Simulation summary

amorphous 10:1:1 indium-gallium-zinc oxide, O atom (of those within 4 Å) whose 1s level changes most at an O vacancy (charge +2) by r2SCAN with half a core hole (remark: such values missed their lab check; a learned potential made the glass; some sites aren't minima in HSE06; some sites include a lasting rearrangement of the glass) => onset of the O K-edge absorption (where the cross-section reaches 0.25 Mb, with 1 eV broadening, calibrated to ZnO's measured peak, mean over the 8 sites where it's bonded to 3 In and 1 Zn) 531.02 eV, onset of the O K-edge absorption (where the cross-section reaches 0.25 Mb, with 1 eV broadening, calibrated to ZnO's measured peak, mean over the 10 sites where it's bonded to 4 In) 531.13 eV, centroid of the O K-edge absorption (over 528 to 548 eV, with 1 eV broadening, calibrated to ZnO's measured peak, mean over 33 sites) 538.30 eV, centroid of the O K-edge absorption (over 528 to 548 eV, with 1 eV broadening, calibrated to ZnO's measured peak, lowest of 33 sites) 537.62 eV, centroid of the O K-edge absorption (over 528 to 548 eV, with 1 eV broadening, calibrated to ZnO's measured peak, highest of 33 sites) 538.74 eV, scatter (1σ) of the centroid of the O K-edge absorption (over 33 sites) 0.30 eV
non-crystalline In-Zn oxide of metal composition In:Zn = 2:1, O atom (neighbours In at 2.10 Å (which has 3 O), In at 2.10 Å (5 O), In at 2.24 Å (6 O); 2.3 Å from the defect) at an O vacancy (charge 0; the missing O was bonded to 4 In; nearest metals In at 1.4 Å, In at 2.0 Å, In at 2.4 Å, In at 2.8 Å and Zn at 3.7 Å), 1 eV broadening, energy scale calibrated to ZnO's measured peak by r2SCAN with half a core hole (remark: such values missed their lab check; a learned potential made the glass) => onset of the O K-edge absorption (where the cross-section reaches 0.25 Mb) 530.56 eV, centroid of the O K-edge absorption (over 528 to 548 eV) 538.16 eV, peak energy of the O K-edge absorption (1st of 4 peaks) 533.7 eV, peak energy of the O K-edge absorption (2nd of 4 peaks) 537.8 eV, peak energy of the O K-edge absorption (3rd of 4 peaks) 544.7 eV, peak energy of the O K-edge absorption (4th of 4 peaks) 547.2 eV
amorphous 2:2:1 indium-gallium-zinc oxide, O atom (neighbours Ga at 1.79 Å (which has 4 O), In at 2.16 Å (5 O), In at 2.21 Å (5 O)), defect-free, quenched sample 5, 1 eV broadening, energy scale calibrated to ZnO's measured peak by LAK with a full core hole on r2SCAN geometries (remark: such values missed their lab check; a learned potential made the glass) => onset of the O K-edge absorption (where the cross-section reaches 0.25 Mb) 531.64 eV, centroid of the O K-edge absorption (over 528 to 548 eV) 538.35 eV, peak energy of the O K-edge absorption (1st of 3 peaks) 533.2 eV, peak energy of the O K-edge absorption (2nd of 3 peaks) 535.8 eV, peak energy of the O K-edge absorption (3rd of 3 peaks) 539.1 eV
non-crystalline In-Ga oxide of metal composition In:Ga = 3:1, O atom (neighbours Ga at 1.94 Å (which has 5 O), In at 2.17 Å (6 O), In at 2.26 Å (5 O), In at 2.26 Å (5 O)), defect-free, quenched sample 8, 1 eV broadening, energy scale calibrated to ZnO's measured peak by r2SCAN with a full core hole (remark: such values missed their lab check; a learned potential made the glass) => onset of the O K-edge absorption (where the cross-section reaches 0.25 Mb) 531.69 eV, centroid of the O K-edge absorption (over 528 to 548 eV) 538.61 eV, peak energy of the O K-edge absorption (1st of 4 peaks) 533.7 eV, peak energy of the O K-edge absorption (2nd of 4 peaks) 537.5 eV, peak energy of the O K-edge absorption (3rd of 4 peaks) 540.2 eV, peak energy of the O K-edge absorption (4th of 4 peaks) 546.8 eV